formula & space group & functional & remark & energy of mixing from Pb3SSe2 and Sn3SSe2 in the Immm structure [meV/atom] \\
\hline
monoclinic Sn3Pb3S2Se4 & C2 & r2SCAN meta-GGA & doubtful: the cell and its end members may not have kept one structure & 2.130 \\